Simulation summary

* In-doped MgZnO2 (Pmc2₁), 6.25% In_Zn, 1.3×10²¹ cm⁻³, ordered alloy, periodic array of neutral dopants, at the undoped r2SCAN lattice, no spin-orbit coupling: LAK on r2SCAN geometries (remark: not checked against measurements) number of free electrons per dopant 1
* InN in the P63mc structure containing 8.9×10²⁰ selenium impurities per cubic centimeter on 2.78% of the nitrogen lattice positions, periodic array of neutral dopants, at the undoped r2SCAN lattice, no spin-orbit coupling: DFT-r2SCAN (remark: not checked against measurements) number of free electrons per dopant 1
* InN in the P63mc structure containing 4.5×10²⁰ oxygen impurities per cubic centimeter on 1.39% of the nitrogen lattice positions, periodic array of neutral dopants, at the undoped r2SCAN lattice, no spin-orbit coupling: TASK on r2SCAN geometries (remark: not checked against measurements) number of free electrons per dopant 1
* GaN (P63mc) with Cl on 1.39% of the N sites (6.1×10²⁰ cm⁻³), periodic array of neutral dopants, at the undoped r2SCAN lattice, no spin-orbit coupling: LAK on r2SCAN geometries (remark: not checked against measurements) number of free electrons per dopant 2
* Zr-substituted In2O3 (Ia-3, 1.56% of In atoms replaced, dopant density 4.8×10²⁰ cm⁻³), periodic array of neutral dopants, site beside 6 O, at the undoped r2SCAN lattice, site symmetry 2, no spin-orbit coupling: DFT-r2SCAN (remark: not checked against measurements; another form is close in energy, and other methods may prefer it) number of free electrons per dopant 1
* R3m InGaZnO4 with 11.1% of the In atoms replaced by Te (1.4×10²¹ cm⁻³), crystal with Ga and Zn in separate layers, periodic array of neutral dopants, at the undoped r2SCAN lattice, site symmetry m, no spin-orbit coupling: HSE06 on r2SCAN geometries (remark: not checked against measurements; another form is close in energy, and other methods may prefer it; one dopant per cell can't show mixed charge states) number of free electrons per dopant 1
* 2H-WS2 (space group P63/mmc) with Cl replacing 2.08% of the S atoms (7.7×10²⁰ cm⁻³), bulk layered crystal, periodic array of neutral dopants, at the undoped r2SCAN+rVV10 lattice, site symmetry 3m, no spin-orbit coupling: r2SCAN on r2SCAN+rVV10 geometries (remark: not checked against measurements; another form is close in energy, and other methods may prefer it; one dopant per cell can't show mixed charge states) number of free electrons per dopant 1
* Se-substituted AlAs (F-43m, As-site dopant fraction 6.25%, dopant concentration 1.4×10²¹ cm⁻³), periodic array of neutral dopants, at the undoped r2SCAN lattice, no spin-orbit coupling: HSE06 on r2SCAN geometries (remark: not checked against measurements) number of free electrons per dopant 1, theoretical band gap of the undoped host 2.085 eV
* Zn2SnO4 (P4122) with Si on 6.25% of the Zn sites (1.5×10²¹ cm⁻³), periodic array of neutral dopants, site beside 4 O, at the undoped r2SCAN lattice, site symmetry 2, no spin-orbit coupling: DFT-r2SCAN (remark: not checked against measurements; another form is close in energy, and other methods may prefer it) number of free electrons per dopant 2
* tin-doped InSb (F-43m) with a dopant concentration of 9.0×10²⁰ atoms/cm³ (6.25% of the indium replaced), periodic array of neutral dopants, at the undoped r2SCAN+rVV10 lattice, no spin-orbit coupling: DFT-r2SCAN (remark: not checked against measurements) number of free electrons per dopant 1
* Si-substituted BP (F-43m, B-site dopant fraction 6.25%, dopant concentration 2.7×10²¹ cm⁻³), periodic array of neutral dopants, at the undoped r2SCAN lattice, no spin-orbit coupling: HSE06 on r2SCAN geometries (remark: not checked against measurements) number of free electrons per dopant 1, theoretical band gap of the undoped host 1.962 eV
* C-substituted BAs (F-43m, B-site dopant fraction 6.25%, dopant concentration 2.3×10²¹ cm⁻³), periodic array of neutral dopants, at the undoped r2SCAN lattice, no spin-orbit coupling: LAK on r2SCAN geometries (remark: not checked against measurements) number of free electrons per dopant 1
* Nb-doped MgZnO2 (Pmc2₁), 6.25% Nb_Mg, 1.3×10²¹ cm⁻³, ordered alloy, periodic array of neutral dopants, at the undoped r2SCAN lattice, no spin-orbit coupling: TASK on r2SCAN geometries (remark: not checked against measurements; one dopant per cell can't show mixed charge states) number of free electrons per dopant 1
* cubic SrTiO3 (Pm-3m) with W on 6.25% of the Ti sites (1.0×10²¹ cm⁻³), periodic array of neutral dopants, at the undoped r2SCAN lattice, no spin-orbit coupling: DFT-r2SCAN (remark: not checked against measurements) number of free electrons per dopant 2
* tellurium-doped InSb (F-43m) with a dopant concentration of 9.0×10²⁰ atoms/cm³ (6.25% of the antimony replaced), periodic array of neutral dopants, at the undoped r2SCAN+rVV10 lattice, no spin-orbit coupling: HSE06 on r2SCAN geometries (remark: not checked against measurements) number of free electrons per dopant 1, theoretical band gap of the undoped host 0.315 eV
* F-doped InGaZnO4 (R3m, 1% of O sites, 4.9×10²⁰ cm⁻³), crystal with Ga and Zn in separate layers, periodic array of neutral dopants, site beside 1 Ga and 3 Zn, at the undoped r2SCAN lattice, site symmetry 3m, no spin-orbit coupling: TASK on r2SCAN geometries (remark: not checked against measurements; another form is close in energy, and other methods may prefer it) number of free electrons per dopant 1
* Zn2SnO4 (P4122) with Ga at 1.5×10²¹ cm⁻³ on 6.25% of Zn sites, periodic array of neutral dopants, site beside 6 O, at the undoped r2SCAN lattice, site symmetry 2, no spin-orbit coupling: LAK on r2SCAN geometries (remark: not checked against measurements; another form is close in energy, and other methods may prefer it) number of free electrons per dopant 1
* InN (P63mc) with O on 6.25% of the N sites (2.0×10²¹ cm⁻³), periodic array of neutral dopants, at the undoped r2SCAN lattice, no spin-orbit coupling: DFT-r2SCAN (remark: not checked against measurements) number of free electrons per dopant 1
* cubic ZnS (F-43m) with I on 3.12% of the S sites (8.0×10²⁰ cm⁻³), periodic array of neutral dopants, at the undoped r2SCAN lattice, no spin-orbit coupling: LAK on r2SCAN geometries (remark: not checked against measurements) number of free electrons per dopant 1
* S-substituted BAs (F-43m, As-site dopant fraction 3.12%, dopant concentration 1.1×10²¹ cm⁻³), periodic array of neutral dopants, at the undoped r2SCAN lattice, no spin-orbit coupling: LAK on r2SCAN geometries (remark: not checked against measurements) number of free electrons per dopant 1
* tin-doped BAs (F-43m) with a dopant concentration of 5.7×10²⁰ atoms/cm³ (1.56% of the boron replaced), periodic array of neutral dopants, at the undoped r2SCAN lattice, no spin-orbit coupling: TASK on r2SCAN geometries (remark: not checked against measurements) number of free electrons per dopant 1
* diamond:Sb (Fd-3m host, 0.781% Sb occupancy of the C sites, 1.4×10²¹ dopants per cm³), periodic array of neutral dopants, at the undoped r2SCAN lattice, no spin-orbit coupling: HSE06 on r2SCAN geometries (remark: not checked against measurements) number of free electrons per dopant 1, theoretical band gap of the undoped host 5.295 eV
* ZnO in the P63mc structure containing 5.9×10²⁰ molybdenum impurities per cubic centimeter on 1.39% of the zinc lattice positions, periodic array of neutral dopants, at the undoped r2SCAN lattice, site symmetry 3m, no spin-orbit coupling: DFT-r2SCAN (remark: not checked against measurements; one dopant per cell can't show mixed charge states) number of free electrons per dopant 2
* I-substituted In2O3 (Ia-3, 2.08% of O atoms replaced, dopant density 9.5×10²⁰ cm⁻³), periodic array of neutral dopants, at the undoped r2SCAN lattice, no spin-orbit coupling: HSE06 on r2SCAN geometries (remark: not checked against measurements) number of free electrons per dopant 1, theoretical band gap of the undoped host 2.587 eV
* iodine-doped CdTe (F-43m) with a dopant concentration of 4.5×10²⁰ atoms/cm³ (3.12% of the tellurium replaced), periodic array of neutral dopants, at the undoped r2SCAN+rVV10 lattice, no spin-orbit coupling: HSE06 on r2SCAN geometries (remark: not checked against measurements) number of free electrons per dopant 1, theoretical band gap of the undoped host 1.543 eV
* ZnO (P63mc) with La on 1.39% of the Zn sites (5.9×10²⁰ cm⁻³), periodic array of neutral dopants, at the undoped r2SCAN lattice, no spin-orbit coupling: DFT-r2SCAN (remark: not checked against measurements) number of free electrons per dopant 1
* Cl-substituted ZnTe (F-43m, Te-site dopant fraction 6.25%, dopant concentration 1.1×10²¹ cm⁻³), periodic array of neutral dopants, at the undoped r2SCAN+rVV10 lattice, no spin-orbit coupling: DFT-r2SCAN (remark: not checked against measurements) number of free electrons per dopant 1
* Sb-doped Si3Ge (P-4m2, 1.04% of Si sites substituted, 3.8×10²⁰ cm⁻³), ordered alloy, periodic array of neutral dopants, site beside 2 Si and 2 Ge, at the undoped r2SCAN lattice, site symmetry mm2, no spin-orbit coupling: DFT-r2SCAN (remark: not checked against measurements; another form is close in energy, and other methods may prefer it) number of free electrons per dopant 1
* cubic ZnS (F-43m) with a 1.56% Al fraction on the Zn sublattice (4.0×10²⁰ cm⁻³), periodic array of neutral dopants, at the undoped r2SCAN lattice, no spin-orbit coupling: DFT-r2SCAN (remark: not checked against measurements) number of free electrons per dopant 1
* MgZnO2 (Pmc21) with Mo on 3.12% of the Mg sites (6.6×10²⁰ cm⁻³), ordered alloy, periodic array of neutral dopants, at the undoped r2SCAN lattice, site symmetry 1, no spin-orbit coupling: TASK on r2SCAN geometries (remark: not checked against measurements; another form is close in energy, and other methods may prefer it; one dopant per cell can't show mixed charge states; dopant states pin the Fermi level, so the carrier count is an estimate) number of free electrons per dopant 0.57
* In2O3 (Ia-3) with Re on 3.12% of the In sites (9.5×10²⁰ cm⁻³), periodic array of neutral dopants, site beside 6 O, at the undoped r2SCAN lattice, site symmetry -3, no spin-orbit coupling: HSE06 on r2SCAN geometries (remark: not checked against measurements; one dopant per cell can't show mixed charge states) number of free electrons per dopant 1
* Si-substituted γ-InSe (R3m, 6.25% Si on the In site, 1.1×10²¹ cm⁻³), bulk layered crystal, periodic array of neutral dopants, site beside 3 Se and 1 In (in its layer's upper half, along z), at the undoped r2SCAN+rVV10 lattice, site symmetry 3m, no spin-orbit coupling: r2SCAN on r2SCAN+rVV10 geometries (remark: not checked against measurements; another form is close in energy, and other methods may prefer it; one dopant per cell can't show mixed charge states) number of free electrons per dopant 1